DFT results

formula	space group	case	theory	remark	result
hexagonal tantalum nitride	P6̄2m	Y diffusion by exchange with a vacancy, substitutional on the Ta site, paired with V_Ta	optB86b-vdW on r2SCAN geometries	not checked against measurements; activation energies built on it missed their lab check	activation energy for migration within the (001) plane 3.54 eV; upper bound on the migration barrier for three-dimensional diffusion 4.07 eV; highest transition-state energy among the impurity hops, referenced to the ground-state impurity–vacancy complex 1.86 eV
diffusion of the interstitial B along the Σ9 (221)[1-10] symmetric tilt grain boundary in CsCl-type NiAl	-	-	GGA-PBEsol	not checked against measurements; some host atoms leave their sites in the lowest form	energy barrier to migration along [11̄0] 0.74 eV; energy barrier to migration along [114̄] 1.21 eV; minimum migration barrier over directions, relative to the bulk value 0.59 eV; migration barrier in the easiest direction minus the bulk's, plus the segregation energy -1.34 eV
trigonal intermetallic Ni₂Al₃	P3̄m1	Pd diffusion by exchange with a vacancy, substitutional on the Ni site, paired with V_Ni	RPBE on r2SCAN geometries	not checked against measurements; the whole cell distorts, so it may depend on the cell's size; activation energies built on it missed their lab check	activation energy for migration within the (001) plane 2.29 eV; upper bound on the migration barrier for three-dimensional diffusion 2.40 eV; highest transition-state energy among the impurity hops, referenced to the ground-state impurity–vacancy complex 2.28 eV
hcp cobalt	P6₃/mmc	migration of the Ga_Co–V_Co pair, path: the lowest for long-range travel	GGA-PBEsol	-	migration barrier Em 1.14 eV
cubic tungsten mononitride	Pm3̄m	Mg hopping between interstitial positions	r²SCAN	not checked against measurements; a structure wasn't relaxed in its final electronic state	3D migration barrier 7.66 eV; highest saddle-point energy along the Mg diffusion path relative to bulk Mg 6.36 eV
tetragonal intermetallic Ru₂Al₃	I4/mmm	Na diffusion by exchange with a vacancy, substitutional on the Ru site, paired with V_Ru	PBEsol on r2SCAN geometries	not checked against measurements; an upper bound; activation energies built on it missed their lab check	activation energy for migration within the (001) plane 3.42 eV; upper bound on the migration barrier for three-dimensional diffusion 6.72 eV; highest transition-state energy among the impurity hops, referenced to the ground-state impurity–vacancy complex 1.67 eV
rhombohedral LaAlO3	R-3c	In migration by the interstitial mechanism, path: the lowest for long-range travel within one plane, charge +1	HSE	depends on the cell's size; not checked against measurements	migration barrier Em 1.08 eV
tetragonal tungsten disilicide	I4/mmm	Re hopping between interstitial positions	r²SCAN	not checked against measurements	activation energy for migration within the (001) plane 1.35 eV; 3D migration barrier 2.04 eV